Calculated properties

At the r²SCAN+rVV10 on rev-vdW-DF2 geometries level, an ordered monolayer of the phosphonic acid C4H11O3P (R-PO(OH)2 → RPO3H* + H*, R = butyl, H* on a surface anion) on clean β-Ga2O3(010) slab (molecules packed at 4.37 per nm², 3 to a cell) (remark: not checked against measurements; the uncoated surface has a lower, rebuilt form; protons moved, so the layer isn't quite the equation's product) shows a reaction energy per molecule (from the uncoated surface and the gas, negative if favourable) of -3.89 eV.

According to DD-r²SCAN, a vacancy on the Zn sublattice paired with S substituting for O in ZnO (zinc(II) oxide) (charge-state-specific ground-state geometry) (remark: not checked against measurements) has a relaxation volume (charge 0) of 3.7 Å³, a slope of the formation energy with tensile biaxial strain in the (001) plane (charge 0) of -88 meV/%, a slope of the formation energy with tensile strain under uniaxial stress along [100] (charge 0, minimum over orientations) of -38 meV/% and a slope of the formation energy with tensile strain under uniaxial stress along [100] (charge 0, maximum over orientations) of -17 meV/%.

At the harmonic transition-state theory on RPBE//rev-vdW-DF2 level, the ALD surface step H2O* + F* → HF* + OH* on Rh(111) with 11.9 nm⁻² of preadsorbed F (cell cross-section 1.01 nm^2) (remark: an adsorbed state may be short-lived; the barrier may be too low, as DFT didn't follow the whole path) shows a log10 of the backward rate constant in s⁻¹ (300 °C, per site at unit coverages) of 1.8.

At the HSE06 on r²SCAN geometries level, interstitial He at the Si core of the Lomer edge dislocation in SiC in F-43m (Burgers vector 1/2⟨110⟩, line along ⟨110⟩, glide plane (001), core structure: 5/7 ring, one defect per 12.3 Å of line) (remark: not checked against measurements; the crystal between the cell's cores is strongly sheared) shows a most stable charge state (at the core, Fermi level at mid-gap) of 0.00 e and a most stable charge state (in the bulk, Fermi level at mid-gap) of 0.00 e.

At the r²SCAN on HSE06 geometries level, Sr substituting for Zr paired with Nb substituting for Zr in baddeleyite (zirconium dioxide) (charge -2, spin 1/2, about C1 symmetry, nucleus: Zr with 7 O at 2.06 to 2.27 Å, 3.41 Å from the atom with the most spin) (remark: hardly checked against measurements for such a metal; the isotropic part lacks core polarization; in a test radical the isotropic part was over 25% off the all-electron value) shows an axial ⁹¹Zr hyperfine coupling b (A∥ = a + 2b) of -0.40 MHz.

According to LAK on r²SCAN geometries, a Ga atom (neighbours O at 1.81, 1.88, 1.89, 2.04 and 2.08 Å; nearest metal Ga at 2.87 Å; 4.92 Å from the defect) at an O vacancy holding one H (charge 0; as H on metal; the missing O was bonded to 2 Ga and 1 Zn; nearest metals Ga at 1.7 Å, Ga at 1.9 Å, Zn at 2.3 Å, Zn at 3.0 Å and Zn at 3.3 Å) in amorphous Ga-Zn oxide (Ga:Zn = 1:1) (remark: a learned potential made the glass; it may ionize in a larger cell; this form is never the stable one in HSE06) has a net s spin on the atom (in its PAW sphere) of 0.008 electrons, a net p spin on the atom (in its PAW sphere) of 0.006 electrons and a net d spin on the atom (in its PAW sphere) of 0.001 electrons.

At the PBEsol with a finer k-mesh on r²SCAN+rVV10 geometries level, a shorted capacitor of wurtzite AlN (0001) between Pt(111) electrodes (8 cation planes thick, fcc Pt strained to fit the film, abrupt single-domain model, with 1/3 N added for each outermost cation at its top interface, at the bottom electrode) (remark: the same calculation in r2SCAN+rVV10 missed its lab check; an electrode reconstructed; includes any change in the interface's bonding) shows a change in the electron barrier on polarization switching (pointing away from the electrode minus toward it) of -0.03 eV.

At the LAK ΔSCF on r²SCAN geometries level, an O atom (neighbours Ga at 1.80 Å (which has 4 O), Ga at 1.84 Å (5 O), Zn at 2.01 Å (4 O)) in amorphous Ga-Zn oxide (Ga:Zn = 1:2) (defect-free, quenched sample 4) (remark: not checked against measurements; a learned potential made the glass) shows a core-level O 1s binding-energy shift (relative to its element's mean in the defect-free film) of -0.47 eV.

At the HSE06 level, Li in an interstitial position in ordered AlSb0.5As0.5 in P-4m2 (ordered compound, μi set to the pure elements) (remark: a lower state may be missing; not checked against measurements) shows a formation energy with Fermi level in mid gap of -0.54 eV, a most stable charge with Fermi level in mid gap of 1 e and a formation energy with Fermi level at valence band top (charge +1) of -1.21 eV.

According to r²SCAN molecular dynamics, the recoil ejection of TiO4 from the surface of initially bare TiN(100), then modified (added O: 8.4 per nm²) (kick along the outward normal to the group TiO4 as a whole with ligands that it shared with its neighbours, which has 1 Ti-N and 4 O-Ti bonds to the surface and whose Ti lies 0.25 Å below the highest atom, 0.71 nm² cell at 0 K, one trajectory after a recoil of 29.64 eV) has a largest displacement in the slab (as the TiO4 comes clear) of 0.75 Å.

At the harmonic transition-state theory on RPBE//rev-vdW-DF2 level, the conversion of adsorbed AlH2 and adsorbed NiCl2 into adsorbed AlH2Cl and adsorbed NiCl on Al-terminated NiAl(100) shows a log10 of the forward rate constant in s⁻¹ (200 °C, per site at unit coverages) of 6.3, a log10 of the forward rate constant in s⁻¹ (300 °C, per site at unit coverages) of 7.3 and a log10 of the forward rate constant in s⁻¹ (400 °C, per site at unit coverages) of 8.0.

According to PBEsol, Co (cobalt) in P63/mmc (under isotropic tensile stress) has a hydrostatic tensile stress (at 0.8% mean linear strain) of 5.49 GPa, a hydrostatic tensile stress (at 2% mean linear strain) of 12.6 GPa, a hydrostatic tensile stress (at 4% mean linear strain) of 21.6 GPa and a hydrostatic tensile stress (at 6% mean linear strain) of 27.9 GPa.

At the LAK on r²SCAN geometries level, a Zn atom (bonded to 4 O; 3.15 Å from the defect) at an O vacancy holding one H (charge -1; as H on metal; the missing O was bonded to 2 Ga and 2 Zn; nearest metals Zn at 1.3 Å, Ga at 1.9 Å, Ga at 2.4 Å, Zn at 2.5 Å and Zn at 2.9 Å) in amorphous In-Ga-Zn oxide (In:Ga:Zn = 1:1:4) (remark: such values missed their lab check; a learned potential made the glass; metals trap two of the electrons, and in HSE06 such forms are almost never as stable as charge +1) shows a quadrupole coupling C_Q of ⁶⁷Zn of 12.0 MHz.

At the BEEF-vdW on rev-vdW-DF2 geometries level, an ordered monolayer of the silanetriol C11H27NO3Si (O-H* + R-Si(OH)3 → O-Si(OH)2R* + H2O, R = 11-aminoundecyl) on hydroxyl-terminated α-Al2O3(0001) (bridging OH, 15.3 nm⁻²) (remark: not checked against measurements; the silanes aren't cross-linked; a small difference, which magnifies errors) shows a reaction energy per added molecule (on going from 3.41 to 5.11 per nm², negative if favourable) of 0.5 eV.

According to HSE06, Au on Sr's site in cubic SrTiO3 in Pm-3m (remark: this charge state isn't settled) has a distance from the Au atom to its nearest neighbour, O (charge +3) of 1.98 Å, a displacement of the Au atom from the lattice site (charge +3) of 0.66 Å, a distance from the Au atom to its nearest neighbour, O (charge +1) of 1.98 Å, a displacement of the Au atom from the lattice site (charge +1) of 1.45 Å, a distance from the Au atom to its nearest neighbour, O (charge -1) of 2.62 Å and a displacement of the Au atom from the lattice site (charge -1) of 0.05 Å.

According to PBEsol on r²SCAN geometries, Ca substituting for Ru in RuSi (ruthenium monosilicide) in Pm-3m (remark: not checked against measurements; may not be converged with the cell's size) has a solution energy (against bulk Ca and bulk Ru) of 4.04 eV.

According to rev-vdW-DF2, CH3CHOH adsorbed on the MeCp-precovered Ir(111) surface (1.9 MeCp/nm²) (cell cross-section 1.61 nm^2) has a net Bader charge on the adsorbate of -0.14 e, a work function change on adsorption of -0.18 eV and a highest harmonic wavenumber of the adsorbate of 3400 cm-1.

At the HSE06 level, a vacancy on the P sublattice paired with Mg substituting for Ga in GaP (gallium(III) phosphide) (charge -3, spin 1/2, about Cs symmetry, nucleus: Mg with 3 P at 2.59 to 2.64 Å and 3 Ga at 2.80 to 2.95 Å, part of the defect, 2.94 Å from the atom with the most spin) (remark: the isotropic part lacks core polarization) shows a principal ²⁵Mg hyperfine value (smallest in size) of 0.20 MHz, a principal ²⁵Mg hyperfine value (middle in size) of 2.13 MHz and a principal ²⁵Mg hyperfine value (largest in size) of 2.55 MHz.

At the LAK with a full core hole on r²SCAN geometries level, an O atom (neighbours Zn at 2.12 Å (which has 4 O), In at 2.15 Å (5 O), In at 2.15 Å (6 O), In at 2.18 Å (5 O)) in amorphous oxide with a metal composition of In:Ga:Zn = 10:1:1 (quenched sample no. 7, free of defects, convolved with a 1 eV broadening function, energies calibrated on the observed peak of ZnO) (remark: not checked against measurements; a learned potential made the glass) shows a peak cross-section of the O K-edge absorption (1st of 3 peaks) of 1.05 Mb, a peak cross-section of the O K-edge absorption (2nd of 3 peaks) of 0.84 Mb and a peak cross-section of the O K-edge absorption (3rd of 3 peaks) of 0.45 Mb.

At the harmonic transition-state theory on optB88-vdW//rev-vdW-DF2 level, the reaction Si2H6* → SiH3SiH2* + H* on Si-terminated CoSi2(111) precovered with 2.7 (Cp) per nm² (1.49 nm² cell) (remark: the same calculation in rev-vdW-DF2 missed its lab check on clean surfaces' barriers; the barrier may be far too high, as the path may not begin at the reactant's lowest pose; the layer rearranges into a higher form than its reference, and a lower one may exist; the search may have missed a lower arrangement of the layer; DFT didn't follow the whole path) shows a log10 of the forward rate constant in s⁻¹ (200 °C) of 8.4, a log10 of the forward rate constant in s⁻¹ (300 °C) of 9.0, a log10 of the forward rate constant in s⁻¹ (400 °C) of 9.4 and a log10 of the reaction probability per collision from the gas (300 °C, if the layer doesn't block it) of -2.2.

At the r²SCAN-D4/SMD//B3LYP-D4 level, the aqueous cleavage of the Ti-N bond of Ti(OOH)(OH)2-NHTi(OH)3 (a cluster model of titanium nitride in peroxide) by HCl (3 additional explicit water molecules, 1 M pre-associated etchant, alternative to the lowest pathway found, incoming group binds to the metal first) (remark: this method missed its lab check; rough, as a constrained structure stands in for a saddle; the metal has fewer neighbors than in many solids, so may react far more easily than its film; the metal may hold too few waters; ωB97M-V's barriers on metals are below measured ones; forms with a further bridge, which can be much lower, were left out) shows a Gibbs energy barrier at 25 °C (largest rise from the reactants or any minimum reached first) of 74.4 kJ/mol.

At the HSE06 level, Zn_Al point defect close to the interface of amorphous Al2O3 on amorphous In3GaZn2O8 (distance to interface 2 = 2.3 Å, in a-Al2O3, O coordination number 4) (remark: one site in one model) shows a net spin moment (charge state 0) of 1 μB, a length of the Zn atom's shortest bond, to O (charge state 0) of 1.869 Å, an intrinsic atomic orbital (IAO) charge of the Zn atom (charge state 0) of 1.57 e and a largest Hirshfeld spin of one atom, on O (charge state 0) of 0.79 μB.

According to r²SCAN+rVV10, a gain peak (mostly the scissor of NH2 bonded to Si) in the infrared difference spectrum (after less before, reacting groups only, field normal to the surface, 20 cm-1 line width) of the step N-H* + SiMe3(NMe2) → N-SiMe3* + HNMe2 on amorphous Si3N4 with 4.3 NH2/nm² and 4.3 NH/nm² (supercell cross-section 1.2 nm²) (remark: not checked against measurements; one small patch, and a learned potential made the glass; the product may have lower forms) has an infrared intensity gained (per cell, as that of one line of the same height) of 32 km/mol.

According to rev-vdW-DF2, SiH2I2* dissociation into SiH2I* and I* on Si-terminated NiSi2(111) with 8.7 preadsorbed Cl atoms per nm² (cell cross-section 1.15 nm^2) (remark: this method missed its lab check on clean surfaces' barriers; the surface itself rearranges; the barrier may be too high, as the path starts above the reactants' lowest state; the layer rearranges into a higher form than its reference, and a lower one may exist) has an activation barrier from the adsorbed reactant of 2.42 eV.